Computed values

ε-Bi2O3 (Pccn), holes
functional: r2SCAN with spin–orbit coupling
S (900 K, doping 1e+18 cm⁻³): 756 uV/K
S (900 K, doping 1e+19 cm⁻³): 558 uV/K
S (900 K, doping 1e+20 cm⁻³): 362 uV/K
S (900 K, doping 1e+21 cm⁻³): 181 uV/K

triclinic Mo2Ag2O7, n-type conduction
functional: HSE06 with spin–orbit coupling
S (900 K, doping 1e+18 cm⁻³): -789 uV/K
S (900 K, doping 1e+19 cm⁻³): -590 uV/K
S (900 K, doping 1e+20 cm⁻³): -392 uV/K
S (900 K, doping 1e+21 cm⁻³): -195 uV/K

ZnCd5O6 (C2/m), n-type conduction
functional: r2SCAN with spin–orbit coupling
remark: The undoped crystal's own electrons and holes change the coefficient by 10 μV/K or more up to 10¹⁸ per cm³ at 300 K, up to 10¹⁹ at 600 K and up to 10¹⁹ at 900 K, and the second set's often at heavier doping and lower temperature too. Those values hang on the gap, and on giving electrons and holes the same relaxation time. r2SCAN usually makes a gap too narrow. HSE06 gives these bands a gap of 1.02 eV
S (900 K, doping 1e+18 cm⁻³): -62 uV/K
S (900 K, doping 1e+19 cm⁻³): -75 uV/K
S (900 K, doping 1e+20 cm⁻³): -71 uV/K

orthorhombic Mo2ZrO8, n-type conduction
functional: r2SCAN with spin–orbit coupling
S (900 K, doping 1e+18 cm⁻³): -652 uV/K
S (900 K, doping 1e+19 cm⁻³): -454 uV/K
S (900 K, doping 1e+20 cm⁻³): -262 uV/K
S (900 K, doping 1e+21 cm⁻³): -108 uV/K

ZrPbO3 (Cm), n-type conduction
functional: HSE06 with spin–orbit coupling
S (900 K, doping 1e+18 cm⁻³): -526 uV/K
S (900 K, doping 1e+19 cm⁻³): -330 uV/K
S (900 K, doping 1e+20 cm⁻³): -152 uV/K

Ag4HfTe4 (I-42m), electrons
functional: r2SCAN with spin–orbit coupling
S (900 K, doping 1e+18 cm⁻³): -725 uV/K
S (900 K, doping 1e+19 cm⁻³): -527 uV/K
S (900 K, doping 1e+20 cm⁻³): -330 uV/K
S (900 K, doping 1e+21 cm⁻³): -143 uV/K

orthorhombic Cu3AsS4, n-type conduction
functional: r2SCAN with spin–orbit coupling
remark: The undoped crystal's own electrons and holes change the coefficient by 10 μV/K or more up to 10¹⁸ per cm³ at 300 K, up to 10¹⁹ at 600 K and up to 10²⁰ at 900 K, and the second set's often at heavier doping and lower temperature too. Those values hang on the gap, and on giving electrons and holes the same relaxation time. r2SCAN usually makes a gap too narrow. HSE06 gives these bands a gap of 0.94 eV
S (900 K, doping 1e+18 cm⁻³): -34 uV/K
S (900 K, doping 1e+19 cm⁻³): -56 uV/K
S (900 K, doping 1e+20 cm⁻³): -183 uV/K
S (900 K, doping 1e+21 cm⁻³): -128 uV/K

tetragonal KSbF6 (P42/mcm), p-type carriers
functional: r2SCAN with spin–orbit coupling
remark: The holes are so heavy that they may hop rather than move in bands, which the calculation assumes
S (900 K, doping 1e+18 cm⁻³): 922 uV/K
S (900 K, doping 1e+19 cm⁻³): 723 uV/K
S (900 K, doping 1e+20 cm⁻³): 525 uV/K
S (900 K, doping 1e+21 cm⁻³): 327 uV/K

cubic perovskite CsCdF3 (Pm-3m), electrons
functional: HSE06 with spin–orbit coupling
S (900 K, doping 1e+18 cm⁻³): -525 uV/K
S (900 K, doping 1e+19 cm⁻³): -329 uV/K
S (900 K, doping 1e+20 cm⁻³): -148 uV/K

Bi2GeS4 (R-3m), p-type carriers
functional: HSE06 with spin–orbit coupling
S (900 K, doping 1e+18 cm⁻³): 171 uV/K
S (900 K, doping 1e+19 cm⁻³): 522 uV/K
S (900 K, doping 1e+20 cm⁻³): 357 uV/K
S (900 K, doping 1e+21 cm⁻³): 170 uV/K

marcasite-type RuTe2 (Pnnm), holes
functional: r2SCAN with spin–orbit coupling
remark: The undoped crystal's own electrons and holes change the coefficient by 10 μV/K or more up to 10¹⁸ per cm³ at 600 K and up to 10¹⁹ at 900 K, and the second set's often at heavier doping and lower temperature too. Those values hang on the gap, and on giving electrons and holes the same relaxation time. r2SCAN usually makes a gap too narrow. HSE06 gives these bands a gap of 0.97 eV
S (900 K, doping 1e+18 cm⁻³): 66 uV/K
S (900 K, doping 1e+19 cm⁻³): 225 uV/K
S (900 K, doping 1e+20 cm⁻³): 229 uV/K
S (900 K, doping 1e+21 cm⁻³): 117 uV/K

SnSrO3 (R-3c), n-type conduction
functional: HSE06 with spin–orbit coupling
S (900 K, doping 1e+18 cm⁻³): -491 uV/K
S (900 K, doping 1e+19 cm⁻³): -296 uV/K
S (900 K, doping 1e+20 cm⁻³): -123 uV/K

MgCa4S5 (Immm), n-type conduction
functional: r2SCAN with spin–orbit coupling
S (900 K, doping 1e+18 cm⁻³): -650 uV/K
S (900 K, doping 1e+19 cm⁻³): -452 uV/K
S (900 K, doping 1e+20 cm⁻³): -259 uV/K
S (900 K, doping 1e+21 cm⁻³): -94 uV/K

double perovskite NbAlCa2O6, n-type conduction
functional: r2SCAN with spin–orbit coupling
S (900 K, doping 1e+18 cm⁻³): -818 uV/K
S (900 K, doping 1e+19 cm⁻³): -620 uV/K
S (900 K, doping 1e+20 cm⁻³): -422 uV/K
S (900 K, doping 1e+21 cm⁻³): -230 uV/K

Ru2Ge3 (P-4c2), holes
functional: r2SCAN with spin–orbit coupling
remark: The undoped crystal's own electrons and holes change the coefficient by 10 μV/K or more up to 10¹⁸ per cm³ at 600 K and up to 10¹⁹ at 900 K, and the second set's often at heavier doping and lower temperature too. Those values hang on the gap, and on giving electrons and holes the same relaxation time. HSE06 gives these bands a gap of 0.78 eV
S (900 K, doping 1e+18 cm⁻³): 208 uV/K
S (900 K, doping 1e+19 cm⁻³): 235 uV/K
S (900 K, doping 1e+20 cm⁻³): 142 uV/K
S (900 K, doping 1e+21 cm⁻³): 82 uV/K

Ga4La3Cl (I4/mcm), p-type carriers
functional: HSE06 with spin–orbit coupling
S (900 K, doping 1e+18 cm⁻³): 1 uV/K
S (900 K, doping 1e+19 cm⁻³): 1 uV/K
S (900 K, doping 1e+20 cm⁻³): 0 uV/K
S (900 K, doping 1e+21 cm⁻³): -1 uV/K

Bi10O24Se3 (C2), p-type carriers
functional: r2SCAN with spin–orbit coupling
remark: The holes are so heavy that they may hop rather than move in bands, which the calculation assumes
S (900 K, doping 1e+18 cm⁻³): 797 uV/K
S (900 K, doping 1e+19 cm⁻³): 598 uV/K
S (900 K, doping 1e+20 cm⁻³): 400 uV/K
S (900 K, doping 1e+21 cm⁻³): 201 uV/K

beta-HgI2O6, p-type carriers
functional: r2SCAN with spin–orbit coupling
S (900 K, doping 1e+18 cm⁻³): 747 uV/K
S (900 K, doping 1e+19 cm⁻³): 549 uV/K
S (900 K, doping 1e+20 cm⁻³): 352 uV/K
S (900 K, doping 1e+21 cm⁻³): 170 uV/K

Sr6SnO8 (Fm-3m), holes
functional: r2SCAN with spin–orbit coupling
S (900 K, doping 1e+18 cm⁻³): 845 uV/K
S (900 K, doping 1e+19 cm⁻³): 646 uV/K
S (900 K, doping 1e+20 cm⁻³): 448 uV/K
S (900 K, doping 1e+21 cm⁻³): 253 uV/K

ZrP2O6F2 (P-3m1), electrons
functional: HSE06 with spin–orbit coupling
S (900 K, doping 1e+18 cm⁻³): -697 uV/K
S (900 K, doping 1e+19 cm⁻³): -499 uV/K
S (900 K, doping 1e+20 cm⁻³): -302 uV/K
S (900 K, doping 1e+21 cm⁻³): -127 uV/K

CuAu-ordered Ga0.5Al0.5N (P-4m2), p-type carriers
functional: r2SCAN with spin–orbit coupling
S (900 K, doping 1e+18 cm⁻³): 809 uV/K
S (900 K, doping 1e+19 cm⁻³): 611 uV/K
S (900 K, doping 1e+20 cm⁻³): 414 uV/K
S (900 K, doping 1e+21 cm⁻³): 227 uV/K

Ag3SnP7 (P21/m), electrons
functional: HSE06 with spin–orbit coupling
S (900 K, doping 1e+18 cm⁻³): -617 uV/K
S (900 K, doping 1e+19 cm⁻³): -446 uV/K
S (900 K, doping 1e+20 cm⁻³): -255 uV/K
S (900 K, doping 1e+21 cm⁻³): -91 uV/K

TiBaGe2O7 (C2), n-type conduction
functional: HSE06 with spin–orbit coupling
remark: The electrons are so heavy that they may hop rather than move in bands, which the calculation assumes
S (900 K, doping 1e+18 cm⁻³): -812 uV/K
S (900 K, doping 1e+19 cm⁻³): -614 uV/K
S (900 K, doping 1e+20 cm⁻³): -415 uV/K
S (900 K, doping 1e+21 cm⁻³): -212 uV/K

Ca3SiO (Imma), p-type carriers
functional: HSE06 with spin–orbit coupling
S (900 K, doping 1e+18 cm⁻³): 251 uV/K
S (900 K, doping 1e+19 cm⁻³): 364 uV/K
S (900 K, doping 1e+20 cm⁻³): 191 uV/K
S (900 K, doping 1e+21 cm⁻³): 71 uV/K

ordered MgSe0.5S0.5 (R-3m), p-type carriers
functional: r2SCAN with spin–orbit coupling
S (900 K, doping 1e+18 cm⁻³): 680 uV/K
S (900 K, doping 1e+19 cm⁻³): 483 uV/K
S (900 K, doping 1e+20 cm⁻³): 292 uV/K
S (900 K, doping 1e+21 cm⁻³): 140 uV/K

KAs4O6I (P6/mmm), n-type conduction
functional: r2SCAN with spin–orbit coupling
S (900 K, doping 1e+18 cm⁻³): -684 uV/K
S (900 K, doping 1e+19 cm⁻³): -486 uV/K
S (900 K, doping 1e+20 cm⁻³): -292 uV/K
S (900 K, doping 1e+21 cm⁻³): -123 uV/K

BaHI (P4/nmm), p-type carriers
functional: r2SCAN with spin–orbit coupling
S (900 K, doping 1e+18 cm⁻³): 640 uV/K
S (900 K, doping 1e+19 cm⁻³): 443 uV/K
S (900 K, doping 1e+20 cm⁻³): 257 uV/K
S (900 K, doping 1e+21 cm⁻³): 122 uV/K

CaZnGe (P-6m2), electrons
functional: r2SCAN with spin–orbit coupling
remark: The undoped crystal's own electrons and holes change the coefficient by 10 μV/K or more up to 10²¹ per cm³ at 300 K, up to 10²¹ at 600 K and up to 10²¹ at 900 K, and the second set's often at heavier doping and lower temperature too. Those values, of which some even have their sign reversed, hang on the overlap, and on giving electrons and holes the same relaxation time. r2SCAN can close a real gap. HSE06 gives these bands no gap
S (900 K, doping 1e+18 cm⁻³): 3 uV/K
S (900 K, doping 1e+19 cm⁻³): 3 uV/K
S (900 K, doping 1e+20 cm⁻³): 2 uV/K
S (900 K, doping 1e+21 cm⁻³): -1 uV/K

anatase HfO2, p-type carriers
functional: r2SCAN with spin–orbit coupling
S (900 K, doping 1e+18 cm⁻³): 877 uV/K
S (900 K, doping 1e+19 cm⁻³): 679 uV/K
S (900 K, doping 1e+20 cm⁻³): 481 uV/K
S (900 K, doping 1e+21 cm⁻³): 285 uV/K

ZnO (P3m1), n-type conduction
functional: HSE06 with spin–orbit coupling
S (900 K, doping 1e+18 cm⁻³): -460 uV/K
S (900 K, doping 1e+19 cm⁻³): -267 uV/K

αII-VO5P, n-type conduction
functional: r2SCAN with spin–orbit coupling
S (900 K, doping 1e+18 cm⁻³): -827 uV/K
S (900 K, doping 1e+19 cm⁻³): -629 uV/K
S (900 K, doping 1e+20 cm⁻³): -430 uV/K
S (900 K, doping 1e+21 cm⁻³): -233 uV/K

weberite-type TaLa3O7, n-type conduction
functional: r2SCAN with spin–orbit coupling
S (900 K, doping 1e+18 cm⁻³): -756 uV/K
S (900 K, doping 1e+19 cm⁻³): -557 uV/K
S (900 K, doping 1e+20 cm⁻³): -358 uV/K
S (900 K, doping 1e+21 cm⁻³): -157 uV/K